Within DFT-HSE06, SrPtH4 (Immm, orthorhombic) (shear strain of +3.38% between the [001] and [100] directions) is found to have an avg. NN distance r_NN of 1.811 Å, a distance from strontium to the closest atom in its first coordination shell of 2.682 Å and a maximum distance from Sr to its first-shell neighbors of 2.778 Å.